* gaseous As2, name: diarsenic: binary-encounter-Bethe (BEB) theory on Hartree-Fock orbitals with an ωB97M-V threshold (remark: not checked against measurements) peak electron-impact total ionization cross section (TICS) 8.66 Å², electron impact energy at maximum σ_ion 50 eV
* gaseous SiCl2(NH2), name: amidodichlorosilicon: binary-encounter-Bethe (BEB) theory on Hartree-Fock orbitals with an ωB97M-V threshold (remark: not checked against measurements) peak electron-impact total ionization cross section (TICS) 11.5 Å², electron impact energy at maximum σ_ion 70 eV